Formula; Symmetry; Case; Functional; Remark; Result
3C-SiC; F-43m; vacancy of Si, in its lowest form at each charge; HSE06 hybrid DFT; "the same atoms are lower as another defect; not checked against measurements"; "lowest eigenvalue of the elastic dipole tensor in charge state +1, with the Fermi level at the VBM (positive for lattice expansion) 2.9 eV; middle of the three eigenvalues of the elastic dipole P, charge state q = +1, Fermi level pinned at the VBM, P > 0 for expansion 4.4 eV; most positive principal value of the elastic dipole tensor for charge state +1, Fermi level pinned at the VBM (positive for an expansive defect) 7.7 eV"
diamond cubic silicon; No. 227; substitutional In complexed with the Si self-interstitial, ground-state structure at each charge state q; HSE06 hybrid DFT; -; "lowest eigenvalue of the elastic dipole tensor in charge state +1, with the Fermi level at the VBM (positive for lattice expansion) 9.4 eV; middle of the three eigenvalues of the elastic dipole P, charge state q = +1, Fermi level pinned at the VBM, P > 0 for expansion 9.4 eV; most positive principal value of the elastic dipole tensor for charge state +1, Fermi level pinned at the VBM (positive for an expansive defect) 19.6 eV"
B20 cobalt monosilicide; -; vanadium-on-Co substitution; RPBE; not checked against measurements; "P_min, lowest principal value of the elastic dipole tensor Pij (P > 0 for expansion) 8.0 eV; second-largest principal component of the elastic dipole tensor (positive if the defect expands the lattice) 8.0 eV; maximum eigenvalue of the elastic dipole tensor Pij (positive = expansive) 10.4 eV"
wurtzite aluminum nitride; -; C-on-N substitution complexed with a Ti-on-Al substitution, ground-state structure at each charge state q; HSE06 hybrid DFT; not checked against measurements; "minimum principal component of the elastic dipole tensor for q = 0 (positive = expansive) 3.7 eV; middle principal value of the elastic dipole tensor Pij at q = 0 (positive = expands the crystal) 10.0 eV; highest principal component of the elastic dipole tensor, P_max (charge state 0, positive for expansion of the host) 10.0 eV"